First-principles data

VASP (mBJ) run on 3C-AlGaN2 (thickness 5 µm, doping 1.8e16 cm⁻³) finished: reverse breakdown voltage V_BR = 1630 V, critical electric field = 4.19 MV/cm, tunneling current density at breakdown (log10) = -9.16 A/cm², hole impact ionization threshold energy = 5.30 eV
PBE bands corrected to HSE06 with PBE electron-phonon scattering, in energy-diffusion and device equations run on 10 µm 4H-GaN drift layer doped at 2×10¹⁵ cm⁻³ finished: reverse breakdown voltage V_BR = 1740 V, critical electric field = 1.93 MV/cm